First-principles data

* Ac4BiTe3 in I4/mmm: r2SCAN meta-GGA E_form -1.7 eV atom⁻¹
* GdZrB4 in P6/mmm: r2SCAN meta-GGA mean atomic volume 11 Å³/atom